Calculated properties

Calculations on BInP2 (R3m, #160) ((0001) biaxial strain, ε∥ = -3.6%, ε⊥ = 0) with DFT-PBE yield an average distance from each atom to its closest neighbor of 2.102 Å, a shortest P nearest-neighbour distance of 1.926 Å and a longest center-to-vertex distance in the P coordination polyhedron of 2.130 Å.

With rVV10, we obtain for graphite (carbon) (P6_3/mmc, #194) ((0001) biaxial strain, ε∥ = +3%, ε⊥ = 0) an average distance from each atom to its closest neighbor of 1.469 Å, a shortest C nearest-neighbour distance of 1.469 Å and a longest center-to-vertex distance in the C coordination polyhedron of 1.469 Å.